Computed values

Formula & Symmetry & Case & Functional & Remark & Result & observed \\
\hline
ZrTi4N5 & Immm & at 6 GPa & GGA-PBEsol & - & cell parameter a 3.002 angstrom; b-axis length 4.266 angstrom; c lattice constant 15.06 angstrom; density 6.072 g/cm3; nearest-neighbor distance averaged over all atoms 2.095 angstrom; minimum distance from Ti to its nearest neighbors 2.080 angstrom & - \\
BiSbTe$_3$ & - & ultrathin sheet, +1% biaxial strain in its plane & GGA-PBEsol & - & calculated direct gap E$_g$,dir 0.989 eV & - \\
tetragonal ordered Ba$_{0.5}$Sr$_{0.5}$TiO$_3$ & #123 & on the lattice of BaSrZr2O6 & GGA-PBEsol & - & calculated E$_g$ 1.46 eV & Ba0.5Sr0.5TiO3 (alloy, Pm-3m): optical gap 3.96 eV (film) \\
rhombohedral Al$_7$As$_2$Sb$_5$ & #160 & - & PET-MAD-S 1.6 (machine-learned potential) & - & atomic volume 27.6 Å³/atom & - \\
tetragonal AsB$_2$N & #115 & -0.5% biaxial strain in the (110) plane & GFN1-xTB (tight binding) & - & lowest optical phonon frequency at Γ (imaginary shown as negative) 309.3 cm^-1 & - \\
orthorhombic BC$_2$N & #17 & -2.4% biaxial strain in the (010) plane, other dimensions held & GGA-PBEsol & - & calculated direct gap E$_g$,dir 2.037 eV & - \\
Mg6CdZnSe8 & Cmmm & -1% biaxial strain in the (100) plane & HSE06@PBE & - & calculated E$_g$ 1.19 eV & - \\
ceria (CeO$_2$) & - & +2% biaxial strain in the (111) plane, other dimensions held & GGA-PBEsol & - & E(ε) − E(0) 12.03 meV atom⁻¹; half-trace of the in-plane stress tensor (compression negative) 7.547 GPa & - \\
anatase HfO$_2$ & #141 & -0.5% biaxial strain in the (001) plane & r²SCAN & - & electron band mass 0.62 m₀ & - \\
trigonal F$_6$GeK$_2$ & - & +0.75% uniaxial strain along [0001] & LDA & - & electron band mass 0.66 m₀ & - \\
AuCl$_2$CuO$_4$ & - & ultrathin sheet & GGA-PBE & - & E$_{vac}$ − E$_{VBM}$ 6.83 eV & - \\
rhombohedral ordered Hg$_{0.5}$Mg$_{0.5}$Se & #160 & - & PET-OMat-S (machine-learned potential) & - & atomic volume 28.8 Å³/atom & - \\
2H-Si$_{0.5}$Ge$_{0.5}$ & - & - & HSE06 & - & calculated direct gap E$_g$,dir 1.018 eV & - \\
cubic Br$_6$K$_2$Pt & - & at 2 GPa & GGA-PBE & - & calculated E$_g$ 0.80 eV & - \\
orthorhombic La$_2$O$_4$Pt & #69 & on the lattice of La2NiO4 & GGA-PBEsol & doubtful & average DOS within approximately ±0.4 eV of the Fermi level 0.209 states/eV per atom & - \\
hexagonal Al$_3$C$_3$Ti & #194 & - & r²SCAN & - & atomic volume 10.9 Å³/atom & - \\
orthorhombic CoPtRuSi$_6$ & #44 & - & GGA-PBE & - & E$_{form}$ -0.41 eV/atom & - \\
rhombohedral ordered ZnS$_{0.4}$Se$_{0.4}$Te$_{0.2}$ & #160 & - & LDA & - & calculated E$_g$ 0.35 eV & - \\
Sc2InN3 & C2/m & +5.4% shear strain between [010] and [001] & GGA-PBEsol & - & nearest-neighbor distance averaged over all atoms 2.216 angstrom; minimum distance from Sc to its nearest neighbors 2.198 angstrom; distance from scandium to the furthest atom in its first coordination sphere 2.321 angstrom & - \\
orthorhombic ordered Mo$_{0.25}$W$_{0.75}$S$_2$ & #44 & +1.6% biaxial strain in the (001) plane & PBE+D3(BJ) & - & reciprocal of the direction-averaged inverse hole effective mass 0.690 m₀; E(ε) − E(0) 3.867 meV atom⁻¹; half-trace of the in-plane stress tensor (compression negative) 2.293 GPa & - \\
MgCNi3 & Pm-3m & - & GGA-PBE & - & lowest optical phonon frequency at Γ (imaginary shown as negative) 139.1 cm^-1 & - \\
tetragonal IrKLaO$_4$ & #107 & +1.5% biaxial strain in the (110) plane & SevenNet-l3i5 (machine-learned potential) & - & E(ε) − E(0) 3.638 meV atom⁻¹; half-trace of the in-plane stress tensor (compression negative) 2.679 GPa & - \\
sinoite (N$_2$OSi$_2$) & - & -2.4% biaxial strain in the (001) plane, other dimensions held & LDA & doubtful & reciprocal of the direction-averaged inverse hole effective mass 4.475 m₀ & - \\
Al2SeS & R3m & - & SevenNet-l3i5+D3(BJ) (machine-learned potential) & without LO-TO splitting & maximum zone-center phonon frequency (no LO-TO splitting) 550 cm^-1 & - \\